Simulation summary

| Crystal | Space group | Functional | Remark | Bulk modulus K [GPa] |
|---|---|---|---|---|
| ZrPd | Cmcm | PBEsol | - | 149 |
| Nb4ZnAlN2 | P-6m2 | PET-OMat-S (machine-learned potential) | doubtful: it relaxed to a cell whose proportions differ from the given one's by over 8% | 159 |
| MgAg2PbS4 | P-42m | PET-OMAD-S (machine-learned potential) | - | 55 |
| In2Ga2STeSe2 | Pm | PET-MAD-S 1.6+D3(BJ) (machine-learned potential) | - | 27 |
| Zn2Si2P2SbAs | P1 | PBEsol | - | 77 |
| Ir2Cu3Al3 | P-62m | PBEsol | - | 169 |
| BaMg2SbBi | P3m1 | PET-OMAD-S (machine-learned potential) | - | 36 |
| Sc3RhIn3Si2 | P-62m | PET-OMAD-S (machine-learned potential) | - | 99 |